Computed values

DFT (r2SCAN) gives InGa₂PAs₂ [Imm2] a volume of 23.6 Å³/atom.

DFT (PBE) predicts that Cd₃Hg₂ZnTe₆ [P3m1] has a unit-cell edge length a of 4.628 Å and a c of 22.86 Å.

revTPSS predicts that a (11-20)-oriented Al₄P₂AsSb surface [R3m] (4.1 Å film) has an ionisation energy of 5.72 eV.

DFT (LDA) predicts that the (100) surface of Al3P2As [Pmn21] (9.9 Å film) has a specific surface energy of 1.04 J/m2.